First-principles data

crystal	space group	system	functional	cleavage energy Ecl [J/m2]
IrCo3Te8	C2/m	sheet, 1 layer	r2SCAN+rVV10	0.69